MgAg2ZnIn [P3m1] by r²SCAN → average Bader volume per Mg atom 6.9 Å3, average Bader volume per Ag atom 24.3 Å3, average Bader volume per Zn atom 18.9 Å3, average Bader volume per In atom 23.8 Å3
Na2SO3 [P-3] by r²SCAN → ΔEf -1.8 eV atom⁻¹ [experimental value: formation enthalpy -1100.8 kJ/mol (298 K)]
HfAuSi [C2/m] by r²SCAN → electron occupation of the 5d subshell per hafnium atom 3.3, centroid of the occupied Hf 5d PDOS (EF = 0) -2.88 eV, electron occupation of the 5d subshell per gold atom 9.5, centroid of the occupied Au 5d PDOS (EF = 0) -6.00 eV, electron occupation of the 3p subshell per silicon atom 3.1, centroid of the occupied Si 3p PDOS (EF = 0) -4.58 eV
EuAtCl [Pnma] by r²SCAN+rVV10 → energy separation between the spin-up and spin-down valence band maxima 2.24 eV, spin splitting between the conduction band edges 0.44 eV
CaLa3Pt8 [R3m] by r²SCAN → interband ε2 at 0.5 eV 52, interband ε2 at 0.75 eV 55, interband ε2 at 1 eV 44, interband ε2 at 1.25 eV 26, interband ε2 at 1.5 eV 29, interband ε2 at 2 eV 20
Ag₈GeTe₆ [Pmn2₁] by r²SCAN+rVV10 → effective hole mass parallel to b 0.55 m0, c-axis hole mass mh,c 1.2 m0, a-axis hole mass mh,a 1.4 m0
Sr₃V₂H₂O₅ [Immm] by GW (G₀W₀@r²SCAN) → theoretical min. direct gap 1.86 eV, theoretical electronic band gap Eg with SOC included 1.74 eV, Z_VBM 0.69, Z_CBM 0.71
RbAu₂In₂ [C2/m] by r²SCAN → rubidium electric field gradient (Vzz) -4.42 ×10²¹ V/m², Rb quadrupolar asymmetry parameter ηQ 0.56, absolute value of the nuclear quadrupole coupling constant of rubidium 14.3 MHz, highest NQR transition frequency for Rb 7.50 MHz, indium electric field gradient (Vzz) -4.48 ×10²¹ V/m², In quadrupolar asymmetry parameter ηQ 0.50
Ir2InB2 [Fddd] by r²SCAN → ρ × λ (worst axis) 33.2 ×10⁻¹⁶ Ω m²
SrY₃V₄O₁₆ [P-4m2] by r²SCAN → plasma frequency 0.82 eV, rms band velocity at the Fermi level 1.04 ×10⁵ m/s, λ × ρ0 79.9 ×10⁻¹⁶ Ω m², minimum plasma frequency 0.66 eV, ħω_p (max) 0.90 eV, product of resistivity and electron mean free path along the most favourable axis 70.8 ×10⁻¹⁶ Ω m²
TlIn2GaCl4 [P2/m] by r²SCAN with spin–orbit coupling → energy separation of the spin-split valence bands 0.00 meV, valence-band spin-splitting constant 0.00 eV Å, conduction-electron spin splitting 0.00 meV, spin-splitting parameter α of the conduction band 0.00 eV Å
In3TaO7 [P-1] by r²SCAN with spin–orbit coupling → energy separation of the spin-split valence bands 0.00 meV, valence-band spin-splitting constant 0.00 eV Å, conduction-electron spin splitting 0.00 meV, spin-splitting parameter α of the conduction band 0.00 eV Å